Computed values

CoGaSn2Te (#123) / r²SCAN / electronic density of states at the Fermi level N(EF): 0.12 per eV per atom
YNiZn (#189) / r²SCAN / Re(ε) at 633 nm: -4.9 / Im(ε) at 633 nm: 17
C44H22F4N4 (#2) / r2SCAN+rVV10 / electron effective mass in a direction tilted 2 degrees from the a axis: 0.94 mₑ / effective mass of electrons at an angle of 5° to the normal of the ab plane: 4.5 mₑ / effective mass of electrons at an angle of 5° to the crystallographic b axis: 38 mₑ
MgRuGa (#107) / r²SCAN / calculated electronic band gap: 0.00 eV